When CrMnAl4 in P4/mmm is calculated with DFT (r2SCAN), the Cr–Al nearest-neighbor distance is 2.59 Å and the Mn–Al nearest-neighbor distance is 2.60 Å.
When intermetallic Ca2Au2Al in C2/c is calculated with DFT (r2SCAN), the energy width ΔE of the hyperbolic window is 0.00 eV and the mean ε2 over 800–2500 nm (interband only, no Drude term) is 39.
We ran DFT (r2SCAN) on intermetallic Fe2NiGa in I4/mmm and found that its ωp is 6.00 eV, its rms band velocity at the Fermi level is 4.01 ×10⁵ m/s, its electrical resistivity times electron MFP is 8.03 ×10⁻¹⁶ Ω m², its ħω_p,min is 5.86 eV, its ħω_p (max) is 6.26 eV and its resistivity scaling figure of merit ρλ for the best axis is 8.01 ×10⁻¹⁶ Ω m².
We ran DFT (r2SCAN) on Sc2Pt4InAl in P-3m1 and found that its In 5p PDOS per atom integrated over occupied states is 2.2, its occupied In 5p band centre relative to EF is -3.77 eV, its Al 3p PDOS per atom integrated over occupied states is 2.2 and its occupied Al 3p band centre relative to EF is -3.67 eV.
When ZrNb5C5 in C2/m is calculated with DFT (r2SCAN), the ħω_p (intraband, unscreened) is 3.54 eV, the unscreened plasma energy (minimum over polarisation directions) is 3.01 eV, the lowest plasmon excitation energy is 22.41 eV, the solar absorptance at zero transmittance is 46 %, the visible light transmission (VLT) through a 10 nm film is 22 % and the energy width ΔE of the hyperbolic window is 0.00 eV.
We ran r2SCAN+rVV10 shifted to the HSE06 gap on NaNpH2Cl8 in P-1 and found that its index of refraction at 41° to the a-axis for a wavelength of 589 nm is 1.79, its refractive index n for 589 nm light polarised at 23° to the c axis is 1.84 and its n(589 nm) at 34° from the b axis is 1.87.
We ran DFT (r2SCAN) on intermetallic Zr6IrBi2 in P-62m and found that its V/N is 22.6 Å^3/atom.
When Zr2MoB2 (zirconium molybdenum boride) in P4/mbm is calculated with DFT (r2SCAN), the incompressibility is 199 GPa.
When Rb2CdThS4 (rubidium cadmium thorium sulfide) in P2/m is calculated with r2SCAN+rVV10, the E(VB) − E(VB−1) is 0.32 eV.
When wurtzite beryllium selenide is calculated with hybrid DFT (HSE06), the calculated band gap is 4.12 eV. In experiments on BeSe (F-43m), the band gap is 4.0 eV.
We ran DFT (r2SCAN) on Nb2GeSiSb2 in P-4m2 (remark: metallic, and in good metals electrons carry most of the heat) and found that its electronic thermal conductivity LσT at 300 K (Wiedemann–Franz) is 31 W/m·K, its ratio of bulk to shear moduli (K/G) is 1.38, its longitudinal sound velocity is 5.86 km/s, its sound velocity vT (shear mode) is 3.56 km/s, its vm is 3.93 km/s, its TD is 441 K and its κ_min is 1.0 W/m·K.
We ran DFT (r2SCAN) on Hf2ZrNi2Pd2As4 in Pm and found that its Ni–As nearest-neighbor distance is 2.37 Å, its Pd–As nearest-neighbor distance is 2.48 Å, its Hf–As nearest-neighbor distance is 2.59 Å and its Zr–As nearest-neighbor distance is 2.72 Å.
We ran DFT (r2SCAN) on intermetallic FePt2Be in P4/mmm and found that its magnetic moment per atom is 0.90 μB/atom.
We ran r2SCAN+rVV10 on the 119Sn Mössbauer spectrum of NaAgSnSe3 in P21/m and found that its isomeric shift of Sn referred to CaSnO3 or SnO2 is 1.57 mm/s, its quadrupole splitting (QS) at the Sn site is 0.62 mm/s, its Vzz(Sn) is -7.13 ×10²¹ V/m² and its EFG asymmetry parameter η at the Sn site is 0.51.
We ran DFT (r2SCAN) on intermetallic BaIrIn in P21/c and found that its In 5p PDOS per atom integrated over occupied states is 2.3 and its occupied In 5p band centre relative to EF is -2.28 eV.
We ran GW (G0W0@r2SCAN) on β-Sr2SiO4 in P21/c and found that its calculated band gap is 7.50 eV.